Formula	Case	Theory	Remark	Result
clean W(110) surface	reaction Mo(NMe2)4 → C8H23MoN4* + H* (by C-H scission; Mo(NMe2)4 = tetrakis(dimethylamido)molybdenum) at a full inhibitor layer of aniline (bound by aniline → C6H6N* + ½ H2; 2.7 per nm²), 1.48 nm² supercell, gas pressure 10 Pa	transition-state theory on rev-vdW-DF2//r2SCAN+rVV10	not checked against measurements; the inhibitors move aside, over an unknown barrier; with estimated vibrations	Arrhenius activation energy for reaction from the adsorbed state (250 °C) 0.95 eV; base-10 logarithm of the unimolecular rate constant from the adsorbed state in s⁻¹ at 250 °C -0.5; log10 of the reverse rate constant in s⁻¹ at 250 °C 7.0; log10 of the probability of reaction per gas-surface collision at 250 °C -13.4
amorphous HfO2 surface with an OH density of 6.7 nm⁻²	reaction O-[C3H9Si]* + Y(MeCp)3 → O-Y(MeCp)2* + [C3H9Si]MeCp (Y(MeCp)3 = tris(methylcyclopentadienyl)yttrium) at a full inhibitor layer of (dimethylamino)trimethylsilane (bound by SiMe3(NMe2) + H* → SiC3H9* + C2H7N; 2.5 per nm²), less one molecule per cell,, 1.19 nm² supercell, gas pressure 10 Pa	transition-state theory on rev-vdW-DF2//r2SCAN+rVV10	not checked against measurements; a higher saddle may lie on the way; a spectator ligand has slipped on or left its metal; one patch of a glass that a learned potential made; with estimated vibrations	base-10 logarithm of the unimolecular rate constant from the adsorbed state in s⁻¹ at 250 °C -21.8
bare TiN(100) slab	reaction ZnEt2 → ZnEt* + Et* (ZnEt2 = diethylzinc) at a full inhibitor layer of butanethiol (bound by BuSH → C4H9S* + ½ H2; 5.6 per nm²), less one molecule per cell,, 1.78 nm² supercell	optB88-vdW//r2SCAN+rVV10	not checked against measurements; other bonds change too; the inhibitors move aside, over an unknown barrier; the reference layer relaxed to a lower form	ΔE, separated reactants → adsorbed products -0.11 eV
clean Ru(0001) surface	reaction [C4H9S]* + CoCp2 → C5H5* + [C4H9S]Co(C5H5) (CoCp2 = bis(cyclopentadienyl)cobalt) at a full inhibitor layer of butanethiol (bound by BuSH → C4H9S* + ½ H2; 5.7 per nm²), less one molecule per cell,, 1.57 nm² supercell, gas pressure 10 Pa	transition-state theory on optB88-vdW//r2SCAN+rVV10	not checked against measurements; from a constrained structure, not a true saddle; the true top may be higher; with estimated vibrations	base-10 logarithm of the unimolecular rate constant from the adsorbed state in s⁻¹ at 250 °C -7.4
clean Cu(111) surface	reaction C2F3O2* + H2O → CF3COOH + OH* at a full inhibitor layer of CF3COOH (bound by CF3COOH → C2O2F3* + ½ H2; 6.1 per nm²), 1.48 nm² supercell	rev-vdW-DF2//r2SCAN+rVV10	r2SCAN+rVV10 missed its lab check on layers' densities and losses	transition-state energy relative to the separated reactants -0.01 eV; ΔE, separated reactants → adsorbed products -0.29 eV; reaction energy including product desorption, relative to the separated reactants 0.42 eV; product desorption energy 0.71 eV
H–Si(110) (every top-layer Si singly H-terminated)	reaction Si-H* + MoOCl4 → Si-MoOCl3* + HCl, 1.25 nm² supercell	rev-vdW-DF2//r2SCAN+rVV10	not checked against measurements	ΔE, separated reactants → adsorbed products 0.44 eV; reaction energy including product desorption, relative to the separated reactants 0.66 eV; reaction energy from the separated reactants to the separated products, with the surface annealed 0.42 eV; product desorption energy 0.21 eV
product state of O-H* + MoCp2H2 → O-MoH(C5H5)2* + H2 on a-Ta2O5 at 4.7 OH nm⁻²	reaction MoH(C5H5)2* + H2 → MoH2(C5H5)2* + H* (with that H on an atom that held the fragment, and then MoC10H12 leaves to the gas), 1.27 nm² supercell, gas pressure 10 Pa	transition-state theory on rev-vdW-DF2//r2SCAN+rVV10	not checked against measurements; a lower path may exist; one patch of a glass that a learned potential made; the precursor's own reaction is doubtful; the slab has a lower form	Arrhenius activation energy for reaction from the adsorbed state (250 °C) 1.15 eV; base-10 logarithm of the unimolecular rate constant from the adsorbed state in s⁻¹ at 250 °C 0.6; log10 of the reverse rate constant in s⁻¹ at 250 °C 2.2; log10 of the probability of reaction per gas-surface collision at 250 °C -12.6
bare NiAl(110) slab	MoO2Cl2 adsorbed on a full inhibitor layer of butanethiol (bound by BuSH → C4H9S* + ½ H2; 6.5 per nm²), 0.92 nm² supercell	transition-state theory on optB88-vdW//r2SCAN+rVV10	not checked against measurements; with estimated vibrations	E_a(molecular desorption, 400 °C) in the Arrhenius rate law 0.55 eV; 250 °C rate constant for desorption as the intact molecule, as log10(k/s⁻¹) 11.1; 400 °C rate constant for desorption as the intact molecule, as log10(k/s⁻¹) 12.3; 550 °C rate constant for desorption as the intact molecule, as log10(k/s⁻¹) 13.1